Simulation summary

titanium orthosilicate (TiSiO<sub>4</sub>) [P-6m2, No. 187], neutral silicon vacancy defect (Vac<sub>Si</sub>), 36-atom cell, from the pure elements by PBE → energy of formation 16.14 eV
Sc<sub>2</sub>Ge<sub>2</sub>Te<sub>5</sub> [P-3m1, No. 164], neutral scandium-on-germanium antisite (Sc<sub>Ge</sub>), 36-atom cell, from the pure elements by rev-vdW-DF2 (remark: doubtful) → energy of formation -1.90 eV
Na<sub>2</sub>AuAs [Cmcm, No. 63], neutral gold vacancy defect (Vac<sub>Au</sub>), 32-atom cell, from the pure elements by MACE-MPA-0 (machine-learned potential) → energy of formation 1.06 eV
Cu [Fm-3m], neutral O interstitial, 27-atom cell, from the pure elements by SevenNet-l3i5 (machine-learned potential) → energy of formation 0.33 eV
arsenic triselenide (As<sub>2</sub>Se<sub>3</sub>), neutral selenium vacancy defect (Vac<sub>Se</sub>) (site 2 of 3) in a sheet, 30-atom cell, As-rich by PET-OMat-S (machine-learned potential) → energy of formation 1.24 eV
rhombohedral gallium fluoride, neutral gallium vacancy defect (Vac<sub>Ga</sub>), 32-atom cell, Ga-rich by SevenNet-l3i5 (machine-learned potential) (remark: doubtful) → energy of formation 13.91 eV
Cd2HgSeTe2 [P3m1], neutral Hg-on-Se antisite, 24-atom cell, from the pure elements by PET-OMat-S (machine-learned potential) → energy of formation 2.46 eV
Mo<sub>3</sub>Al<sub>8</sub> [C2/m, No. 12], neutral molybdenum vacancy defect (Vac<sub>Mo</sub>) (12-fold site), 33-atom cell, Al-rich by r2SCAN+D3(BJ)-ATM → energy of formation 1.07 eV
4H-silicon carbide [P6<sub>3</sub>mc, No. 186], neutral silicon-on-carbon antisite (Si<sub>C</sub>) (site 1 of 2), 32-atom cell, C-rich by LDA (remark: doubtful: it includes the strain energy of another functional's geometry) → energy of formation 4.62 eV
ferroelectric orthorhombic zirconia, neutral oxygen vacancy defect (Vac<sub>O</sub>) (3-fold site), 24-atom cell, O-rich by PBE (remark: doubtful: it includes the strain energy of another functional's geometry) → energy of formation 5.99 eV
willemite-II silicon nitride, neutral nitrogen vacancy defect (Vac<sub>N</sub>), 28-atom cell, Si-rich by PBEsol+D3(BJ) (remark: doubtful: it includes the strain energy of another functional's geometry) → energy of formation 3.47 eV
manganese telluride (MnTe) [Cmc2<sub>1</sub>, No. 36], neutral nitrogen in an interstitial position (N<sub>i</sub>), 32-atom cell, Mn-rich by LDA (remark: doubtful: it includes the strain energy of another functional's geometry) → energy of formation -0.21 eV
Ti2SiGe [P2/m], neutral Ti vacancy, 24-atom cell, from the pure elements by PBE → energy of formation 1.82 eV
Cu<sub>3</sub>Al [P4/mmm, No. 123], neutral aluminum-on-copper antisite (Al<sub>Cu</sub>) (site 2 of 2), 32-atom cell, Al-rich by PET-OMat-S (machine-learned potential) → energy of formation -0.27 eV
LaY<sub>2</sub>LuO<sub>6</sub> [P3m1, No. 156], neutral lanthanum-on-yttrium antisite (La<sub>Y</sub>) (4-fold site), 30-atom cell, from the pure elements by r2SCAN → energy of formation 0.60 eV
InGaAlP3 [P3m1], neutral P vacancy (next to 3 Al and 1 Ga), 36-atom cell, from the pure elements by PBE → energy of formation 4.04 eV
HfZr<sub>2</sub>TiO<sub>8</sub> [I-42m, No. 121], neutral oxygen vacancy defect (Vac<sub>O</sub>) (4-fold site), 24-atom cell, from the pure elements by PBEsol → energy of formation 5.72 eV
tetragonal germanium dioxide, neutral oxygen vacancy defect (Vac<sub>O</sub>), 24-atom cell, O-rich by MACE-MPA-0+D3(BJ) (machine-learned potential) → energy of formation 4.81 eV
CaCuP [P6<sub>3</sub>/mmc, No. 194], neutral phosphorus vacancy defect (Vac<sub>P</sub>), 24-atom cell, from the pure elements by r2SCAN+rVV10 → energy of formation 4.34 eV
Ga6Al2P7As [P3m1], neutral P-on-Ga antisite (site 2 of 6), 48-atom cell, from the pure elements by MACE-MPA-0 (machine-learned potential) → energy of formation 2.13 eV
fcc titanium, neutral titanium self-interstitial (Ti<sub>i</sub>), 27-atom cell, from the pure elements by PBE (remark: doubtful: it includes the strain energy of another functional's geometry) → energy of formation 3.57 eV
PdAu [R-3m, No. 166], neutral carbon in an interstitial position (C<sub>i</sub>), under +0.75% of biaxial strain in the (0001) plane ({111} on the underlying cubic axes), 32-atom cell, Pd-rich by PBEsol (remark: doubtful) → energy of formation 1.96 eV
InGaZnO4 [R3m], neutral Zn vacancy, 28-atom cell, from the pure elements by PBEsol → energy of formation 6.06 eV
Ge<sub>2</sub>STe [Cm, No. 8], neutral tellurium-on-sulfur antisite (Te<sub>S</sub>) (site 1 of 2), 32-atom cell, from the pure elements by PBE (remark: doubtful: it includes the strain energy of another functional's geometry) → energy of formation 0.73 eV
half-Heusler IrMnSb [F-43m, No. 216], neutral iridium vacancy defect (Vac<sub>Ir</sub>), 24-atom cell, from the pure elements by PBEsol → energy of formation 1.21 eV
Ga4Al2N5P [P3m1], neutral Ga vacancy (site 3 of 4), 36-atom cell, from the pure elements by rev-vdW-DF2 (remark: doubtful: it includes the strain energy of another functional's geometry) → energy of formation -0.66 eV
HfZrTi<sub>2</sub>O<sub>8</sub> [I-4, No. 82], neutral zirconium-on-titanium antisite (Zr<sub>Ti</sub>) (site 2 of 2), 24-atom cell, from the pure elements by SevenNet-0 (machine-learned potential) → energy of formation -0.38 eV
Ti4C3N [R-3m], neutral C vacancy (site 1 of 2), 32-atom cell, from the pure elements by PET-MAD-S 1.6 (machine-learned potential) → energy of formation 1.11 eV
WMo3S8 [Pmm2], neutral W-on-Mo antisite (site 2 of 3), 24-atom cell, from the pure elements by rev-vdW-DF2 → energy of formation 0.19 eV
BiSbSeTe2, neutral Bi-on-Se antisite in a sheet, 20-atom cell, from the pure elements by PBE → energy of formation 1.84 eV
ScIn<sub>2</sub>GaO<sub>6</sub> [R3, No. 146], neutral scandium vacancy defect (Vac<sub>Sc</sub>), 40-atom cell, from the pure elements by PBE → energy of formation 13.07 eV
Mo2S3Se [Pmn21], neutral S vacancy (site 2 of 3), 24-atom cell, from the pure elements by MACE-MPA-0+D3(BJ) (machine-learned potential) → energy of formation 3.10 eV